Simulation summary

[r2SCAN] InGaZnO4 in the amorphous phase, Zn atom (bonded to 4 O; 3.52 Å from the defect) at an O vacancy holding one H (charge -1; as H on metal; the missing O was bonded to 2 Ga and 2 Zn; nearest metals Zn at 2.0 Å, Ga at 2.0 Å, Zn at 2.0 Å, Ga at 2.4 Å and Zn at 3.3 Å) (remark: not checked against measurements; a learned potential made the glass; metals trap two of the electrons, and in HSE06 such forms are almost never as stable as charge +1; without the cell's charged background, about 0.2 eV higher per unit of positive charge; with the core hole its sign may differ): initial-state Zn 1s binding-energy shift (relative to its element's mean in the defect-free film) = -0.02 eV, initial-state Zn 1s binding-energy shift (relative to the same atom without the defect) = -0.03 eV
[r2SCAN] amorphous multicomponent oxide with In, Ga and Zn cations in a mole ratio of 1:3:2, Zn atom (bonded to 4 O; 3.98 Å from the defect) at an O vacancy (charge 0; the missing O was bonded to 1 In, 1 Ga and 2 Zn; nearest metals Ga at 1.5 Å, Zn at 1.5 Å, Zn at 2.3 Å, In at 2.7 Å and Ga at 3.4 Å) (remark: not checked against measurements; a learned potential made the glass; with the core hole its sign may differ): initial-state Zn 1s binding-energy shift (relative to its element's mean in the defect-free film) = -0.12 eV, initial-state Zn 1s binding-energy shift (relative to the same atom without the defect) = 0.11 eV
[r2SCAN] amorphous multicomponent oxide with In, Ga and Zn cations in a mole ratio of 4:2:3, Zn atom (with a share of the trapped electrons; neighbours O at 1.96, 2.02 and 2.04 Å; nearest metal In at 2.63 Å; 2.3 Å from the defect) at interstitial H (charge -1; as a hydroxyl; nearest metals Zn at 2.3 Å, Zn at 2.3 Å, Zn at 2.5 Å, In at 2.7 Å and In at 3.1 Å) (remark: not checked against measurements; a learned potential made the glass; it may ionize in a larger cell; metals trap two of the electrons, and in HSE06 such forms are almost never as stable as charge +1; without the cell's charged background, about 0.2 eV higher per unit of positive charge; with the core hole its sign may differ): initial-state Zn 1s binding-energy shift (relative to its element's mean in the defect-free film) = 0.82 eV, initial-state Zn 1s binding-energy shift (relative to the same atom without the defect) = 0.53 eV
[r2SCAN] amorphous multicomponent oxide with In, Ga and Zn cations in a mole ratio of 2:3:1, Zn atom (bonded to 3 O and 1 H; to 4 O without the defect; 1.74 Å from the defect) at interstitial H (charge -1; as H on metal; nearest metals Ga at 1.6 Å, Zn at 1.7 Å, Ga at 2.5 Å, Ga at 3.0 Å and In at 3.0 Å) (remark: not checked against measurements; a learned potential made the glass; usually not the lowest form at this charge; includes a lasting rearrangement of the glass; without the cell's charged background, about 0.2 eV higher per unit of positive charge; with the core hole its sign may differ): initial-state Zn 1s binding-energy shift (relative to its element's mean in the defect-free film) = -0.40 eV, initial-state Zn 1s binding-energy shift (relative to the same atom without the defect) = -0.10 eV
[r2SCAN] amorphous multicomponent oxide with In, Ga and Zn cations in a mole ratio of 1:1:4, Zn atom (bonded to 4 O; 3.05 Å from the defect) at an O vacancy holding two H (charge 0; as two H on metals; the missing O was bonded to 4 Zn; nearest metals Zn at 1.9 Å, Zn at 2.0 Å, Zn at 2.1 Å, Zn at 2.1 Å and Zn at 3.7 Å) (remark: not checked against measurements; a learned potential made the glass; includes a lasting rearrangement of the glass; with the core hole its sign may differ): initial-state Zn 1s binding-energy shift (relative to its element's mean in the defect-free film) = 0.11 eV, initial-state Zn 1s binding-energy shift (relative to the same atom without the defect) = -0.07 eV
[r2SCAN] amorphous InZnO_x (In/Zn = 1/5), Zn atom (bonded to 4 O; 3.57 Å from the defect) at interstitial H (charge +1; as a hydroxyl; nearest metals Zn at 2.4 Å, Zn at 2.5 Å, Zn at 2.6 Å, Zn at 2.6 Å and Zn at 2.7 Å) (remark: not checked against measurements; a learned potential made the glass; includes a lasting rearrangement of the glass; without the cell's charged background, about 0.2 eV higher per unit of positive charge; with the core hole its sign may differ): initial-state Zn 1s binding-energy shift (relative to its element's mean in the defect-free film) = -0.23 eV, initial-state Zn 1s binding-energy shift (relative to the same atom without the defect) = -0.03 eV
[r2SCAN] amorphous multicomponent oxide with In, Ga and Zn cations in a mole ratio of 1:1:2, Zn atom (bonded to 4 O; 3.74 Å from the defect) at interstitial H (charge -1; as H on metal; nearest metals Zn at 1.7 Å, Ga at 1.7 Å, Zn at 2.9 Å, Zn at 3.0 Å and In at 3.3 Å) (remark: not checked against measurements; a learned potential made the glass; usually not the lowest form at this charge; includes a lasting rearrangement of the glass; without the cell's charged background, about 0.2 eV higher per unit of positive charge; with the core hole its sign may differ): initial-state Zn 1s binding-energy shift (relative to its element's mean in the defect-free film) = -0.26 eV, initial-state Zn 1s binding-energy shift (relative to the same atom without the defect) = 0.14 eV
[r2SCAN] amorphous multicomponent oxide with In, Ga and Zn cations in a mole ratio of 3:1:2, Zn atom (bonded to 4 O; 3.44 Å from the defect) at interstitial H (charge +1; as a hydroxyl; nearest metals In at 2.6 Å, In at 2.6 Å, In at 2.7 Å, In at 3.1 Å and In at 3.3 Å) (remark: not checked against measurements; a learned potential made the glass; without the cell's charged background, about 0.2 eV higher per unit of positive charge; with the core hole its sign may differ): initial-state Zn 1s binding-energy shift (relative to its element's mean in the defect-free film) = -0.33 eV, initial-state Zn 1s binding-energy shift (relative to the same atom without the defect) = 0.02 eV
[r2SCAN] amorphous GaZnO_x (Ga/Zn = 1/2), Zn atom (bonded to 4 O; 2.92 Å from the defect) at interstitial H (charge -1; as H on metal; nearest metals Ga at 1.6 Å, Zn at 1.8 Å, Zn at 2.8 Å, Ga at 2.9 Å and Ga at 2.9 Å) (remark: not checked against measurements; a learned potential made the glass; usually not the lowest form at this charge; without the cell's charged background, about 0.2 eV higher per unit of positive charge; with the core hole its sign may differ): initial-state Zn 1s binding-energy shift (relative to its element's mean in the defect-free film) = -0.12 eV, initial-state Zn 1s binding-energy shift (relative to the same atom without the defect) = -0.25 eV
[r2SCAN] amorphous multicomponent oxide with In, Ga and Zn cations in a mole ratio of 2:1:3, Zn atom (neighbours O at 1.93, 1.93, 1.97 and 2.00 Å; nearest metal Zn at 2.82 Å; 3.79 Å from the defect) at interstitial H (charge +1; as a hydroxyl; nearest metals Zn at 2.3 Å, Zn at 2.4 Å, Ga at 2.5 Å, In at 2.9 Å and In at 2.9 Å) (remark: not checked against measurements; a learned potential made the glass; without the cell's charged background, about 0.2 eV higher per unit of positive charge; with the core hole its sign may differ): initial-state Zn 1s binding-energy shift (relative to its element's mean in the defect-free film) = -0.04 eV, initial-state Zn 1s binding-energy shift (relative to the same atom without the defect) = -0.24 eV
[r2SCAN] amorphous multicomponent oxide with In, Ga and Zn cations in a mole ratio of 1:3:6, Zn atom (bonded to 4 O; 3.34 Å from the defect) at an O vacancy holding one H (charge +1; as H on metal; the missing O was bonded to 1 In, 2 Ga and 1 Zn; nearest metals Ga at 1.8 Å, Zn at 1.9 Å, In at 2.6 Å, Ga at 2.9 Å and Ga at 3.3 Å) (remark: not checked against measurements; a learned potential made the glass; includes a lasting rearrangement of the glass; without the cell's charged background, about 0.2 eV higher per unit of positive charge; with the core hole its sign may differ): initial-state Zn 1s binding-energy shift (relative to its element's mean in the defect-free film) = -0.28 eV, initial-state Zn 1s binding-energy shift (relative to the same atom without the defect) = -0.08 eV
[r2SCAN] amorphous multicomponent oxide with In, Ga and Zn cations in a mole ratio of 2:1:1, Zn atom (bonded to 4 O; 3.80 Å from the defect) at interstitial H (charge -1; as H on metal; nearest metals Zn at 1.7 Å, In at 1.9 Å, In at 2.6 Å, Zn at 2.7 Å and In at 3.0 Å) (remark: not checked against measurements; a learned potential made the glass; usually not the lowest form at this charge; without the cell's charged background, about 0.2 eV higher per unit of positive charge; with the core hole its sign may differ): initial-state Zn 1s binding-energy shift (relative to its element's mean in the defect-free film) = -0.60 eV, initial-state Zn 1s binding-energy shift (relative to the same atom without the defect) = -0.13 eV
[r2SCAN] amorphous In-Zn oxide (In:Zn = 1:3), Zn atom (bonded to 4 O; 3.88 Å from the defect) (the higher in shift of 2 such) at an O vacancy (charge 0; the missing O was bonded to 1 In and 3 Zn; nearest metals Zn at 1.4 Å, Zn at 1.8 Å, In at 2.0 Å, Zn at 2.5 Å and Zn at 3.1 Å) (remark: not checked against measurements; a learned potential made the glass; the structure isn't a minimum in HSE06; with the core hole its sign may differ): initial-state Zn 1s binding-energy shift (relative to its element's mean in the defect-free film) = 0.31 eV, initial-state Zn 1s binding-energy shift (relative to the same atom without the defect) = -0.04 eV
[r2SCAN] amorphous InZnO_x (In/Zn = 1/2), Zn atom (neighbours O at 1.90, 1.97 and 2.02 Å; H at 1.72 Å; nearest metal Zn at 2.75 Å; 1.72 Å from the defect) at an O vacancy holding one H (charge -1; as H on metal; the missing O was bonded to 1 In and 2 Zn; nearest metals Zn at 1.8 Å, Zn at 2.0 Å, In at 2.2 Å, In at 3.2 Å and Zn at 3.3 Å) (remark: not checked against measurements; a learned potential made the glass; it may ionize in a larger cell; metals trap two of the electrons, and in HSE06 such forms are almost never as stable as charge +1; without the cell's charged background, about 0.2 eV higher per unit of positive charge; with the core hole its sign may differ): initial-state Zn 1s binding-energy shift (relative to its element's mean in the defect-free film) = 0.60 eV, initial-state Zn 1s binding-energy shift (relative to the same atom without the defect) = 0.92 eV
[r2SCAN] amorphous multicomponent oxide with In, Ga and Zn cations in a mole ratio of 5:1:3, Zn atom (bonded to 4 O; 3.26 Å from the defect) at interstitial H (charge +1; as a hydroxyl; nearest metals In at 2.5 Å, In at 2.7 Å, Zn at 2.8 Å, In at 2.9 Å and In at 3.0 Å) (remark: not checked against measurements; a learned potential made the glass; without the cell's charged background, about 0.2 eV higher per unit of positive charge; with the core hole its sign may differ): initial-state Zn 1s binding-energy shift (relative to its element's mean in the defect-free film) = -0.07 eV, initial-state Zn 1s binding-energy shift (relative to the same atom without the defect) = 0.08 eV